First-principles data

When the reaction SiHCl2* → SiCl2* + H* on Ru(0001) is calculated with harmonic transition-state theory on optB88-vdW//rev-vdW-DF2 (remark: the same calculation in rev-vdW-DF2 missed its lab check on barriers), the log10 of the forward rate constant in s⁻¹ (200 °C) is 13.0, the log10 of the forward rate constant in s⁻¹ (300 °C) is 13.1, the log10 of the forward rate constant in s⁻¹ (400 °C) is 13.1 and the log10 of the backward rate constant in s⁻¹ (300 °C, per site at unit coverages) is 11.9.
We ran harmonic transition-state theory on r²SCAN+rVV10//rev-vdW-DF2 on SiCl3CH3(ads) → CH3(ads) + SiCl3(ads) on CoSi2(111) with Si termination (remark: the same calculation in rev-vdW-DF2 missed its lab check on barriers; a structure isn't fully relaxed) and found that its log10 of the forward rate constant in s⁻¹ (200 °C) is -8.5, its log10 of the forward rate constant in s⁻¹ (300 °C) is -4.7, its log10 of the forward rate constant in s⁻¹ (400 °C) is -2.1, its log10 of the backward rate constant in s⁻¹ (300 °C, per site at unit coverages) is -10.8 and its log10 of the reaction probability per collision from the gas (300 °C) is -17.5.
When the adsorbed-state dissociation Co(CH3CH(CH3)NCHCHNC(CH3)CH3)* → Co* + CH3CH(CH3)NCHCHNC(CH3)CH3* on CoAl(110) terminated by both Al and Co is calculated with harmonic transition-state theory on r²SCAN+rVV10//rev-vdW-DF2 (remark: the same calculation in rev-vdW-DF2 missed its lab check on barriers; the energy of spin polarization is rev-vdW-DF2's; the saddle has no imaginary mode on a rigid slab; the program warned about an electronic state; may be too high, as its change with spin is borrowed; the slab's lower magnetic state isn't used), the log10 of the forward rate constant in s⁻¹ (200 °C) is -0.5, the log10 of the forward rate constant in s⁻¹ (300 °C) is 1.8 and the log10 of the forward rate constant in s⁻¹ (400 °C) is 3.4.
When the loss of one H atom from adsorbed N(CH3)2 to the Cu(111) surface, leaving CH3NCH2* and H* is calculated with harmonic transition-state theory on rev-vdW-DF2 (remark: this method missed its lab check on barriers), the log10 of the forward rate constant in s⁻¹ (200 °C) is 4.4, the log10 of the forward rate constant in s⁻¹ (300 °C) is 6.0, the log10 of the forward rate constant in s⁻¹ (400 °C) is 7.2 and the log10 of the backward rate constant in s⁻¹ (300 °C, per site at unit coverages) is 5.7.
We ran harmonic transition-state theory on r²SCAN+rVV10//rev-vdW-DF2 on the reaction Rh(EtCp)(CO)2* + O* → Rh(CO)2* + cyclo[C(CH2CH3)(O)CHCHCHCH]* on Rh(111) (remark: the same calculation in rev-vdW-DF2 missed its lab check on barriers; the saddle is only one stage's, and another may be higher; DFT didn't follow the whole path; the slab's lower magnetic state isn't used) and found that its log10 of the forward rate constant in s⁻¹ (200 °C, per site at unit coverages) is -5.4, its log10 of the forward rate constant in s⁻¹ (300 °C, per site at unit coverages) is -2.5, its log10 of the forward rate constant in s⁻¹ (400 °C, per site at unit coverages) is -0.4 and its log10 of the backward rate constant in s⁻¹ (300 °C, per site at unit coverages) is 0.1.
We ran harmonic transition-state theory on rev-vdW-DF2 on bond scission in Mo(NH3)(CO)* to give Mo(CO)* and NH3* on a β-Mo2N(001) slab terminated by Mo and N atoms (remark: this method missed its lab check on barriers) and found that its log10 of the forward rate constant in s⁻¹ (200 °C) is 2.4, its log10 of the forward rate constant in s⁻¹ (300 °C) is 4.2 and its log10 of the forward rate constant in s⁻¹ (400 °C) is 5.5.
When the reaction COH* → OH* + C* on N-terminated ε-TaN(10-11) is calculated with harmonic transition-state theory on optB88-vdW//rev-vdW-DF2 (remark: the same calculation in rev-vdW-DF2 missed its lab check on barriers), the log10 of the forward rate constant in s⁻¹ (200 °C) is 6.1, the log10 of the forward rate constant in s⁻¹ (300 °C) is 7.3, the log10 of the forward rate constant in s⁻¹ (400 °C) is 8.1 and the log10 of the backward rate constant in s⁻¹ (300 °C, per site at unit coverages) is -4.8.
We ran harmonic transition-state theory on optB88-vdW//rev-vdW-DF2 on (CH3)3CN* + O* → CH3C(CH2)(CH3)N* + OH* on Mo(110) (remark: the same calculation in rev-vdW-DF2 missed its lab check on barriers) and found that its log10 of the forward rate constant in s⁻¹ (200 °C, per site at unit coverages) is -4.3, its log10 of the forward rate constant in s⁻¹ (300 °C, per site at unit coverages) is -1.4, its log10 of the forward rate constant in s⁻¹ (400 °C, per site at unit coverages) is 0.6 and its log10 of the backward rate constant in s⁻¹ (300 °C, per site at unit coverages) is 7.3.
We ran harmonic transition-state theory on rev-vdW-DF2 on the bond scission step SiCl2OC(CH3)(CHC(CH3)(O))* → SiClOC(CH3)(CHC(CH3)(O))* + Cl* on the Ru/Si termination of CsCl-type RuSi(110) (remark: this method missed its lab check on barriers; the saddle has no imaginary mode on a rigid slab) and found that its log10 of the forward rate constant in s⁻¹ (200 °C) is 6.2, its log10 of the forward rate constant in s⁻¹ (300 °C) is 7.4, its log10 of the forward rate constant in s⁻¹ (400 °C) is 8.3 and its log10 of the backward rate constant in s⁻¹ (300 °C, per site at unit coverages) is 11.8.
When the reaction IrCp(CO)* → Ir(CO)* + (Cp)* on Al/Ir-terminated IrAl(110) is calculated with harmonic transition-state theory on r²SCAN+rVV10//rev-vdW-DF2 (remark: the same calculation in rev-vdW-DF2 missed its lab check on barriers), the log10 of the forward rate constant in s⁻¹ (200 °C) is 1.7, the log10 of the forward rate constant in s⁻¹ (300 °C) is 3.7, the log10 of the forward rate constant in s⁻¹ (400 °C) is 5.0 and the log10 of the backward rate constant in s⁻¹ (300 °C, per site at unit coverages) is 9.0.
We ran harmonic transition-state theory on RPBE//rev-vdW-DF2 on the loss of one Cl atom from adsorbed SiClCH3 to the Co(0001) surface, leaving SiCH3* and Cl* and found that its log10 of the forward rate constant in s⁻¹ (200 °C) is 11.1, its log10 of the forward rate constant in s⁻¹ (300 °C) is 11.3, its log10 of the forward rate constant in s⁻¹ (400 °C) is 11.5 and its log10 of the backward rate constant in s⁻¹ (300 °C, per site at unit coverages) is 7.7.
When the conversion of adsorbed Ti(NH2)F3 and adsorbed hydrogen into adsorbed Ti(NH2)F2 and adsorbed HF on N/Ti-terminated TiN(100) is calculated with harmonic transition-state theory on optB88-vdW//rev-vdW-DF2 (remark: the same calculation in rev-vdW-DF2 missed its lab check on barriers; freeing the products takes more than this barrier; a reactant or product has no intact minimum), the log10 of the forward rate constant in s⁻¹ (200 °C, per site at unit coverages) is -11.9, the log10 of the forward rate constant in s⁻¹ (300 °C, per site at unit coverages) is -7.4 and the log10 of the forward rate constant in s⁻¹ (400 °C, per site at unit coverages) is -4.2.